Hf₂ZrSe₄Te₂ in P3m1 by r2SCAN+rVV10 => ΔHf -1.4 eV atom⁻¹
AgCoB in P4/nmm by PET-OMat-S (machine-learned potential) => ΔHf 0.1 eV atom⁻¹
ZnIn₄P₄Se in R3m by MACE-MPA-0 (machine-learned potential) => ΔHf -0.3 eV atom⁻¹
Cu₂InCoSe₄ in I4̄2m by OFR2 (remark: doubtful: it includes the strain energy of another functional's geometry) => ΔHf -0.3 eV atom⁻¹
Hf3Ni6Zn2Ga in Immm by DFT-HSE06 => ΔHf -0.5 eV atom⁻¹
Ta₂CoAl₃ in R3̄m by SevenNet-l3i5 (machine-learned potential) => ΔHf -0.4 eV atom⁻¹
TaMo₃CN in Cm by PET-OMat-S (machine-learned potential) => ΔHf -0.3 eV atom⁻¹
Rb2FeRuO6 in R3m by TPSS (remark: doubtful: it includes the strain energy of another functional's geometry) => ΔHf -1.2 eV atom⁻¹